Compound; System; Method; Remark; Binding energy Eb of the hafnium 4f7/2 level with respect to the vacuum level of the surface without adsorbates (calibrated to one measured line) [eV]
bare monoclinic HfO2(-111); "surface Hf atom (bonded to 6 O, and to C of the adsorbate; 1.3 Å below the adsorbate-free surface's top heavy atom) beside intact adsorbed hexafluorobutadiene, coverage 0.76 per nm²"; HSE06 ΔSCF on r2SCAN+rVV10 geometries; "its lab check passed, but had no case like this; its calibration, in a metal, may not carry over; at best metastable, as a reacted form is lower; less sure for a transition metal in a compound"; 21.22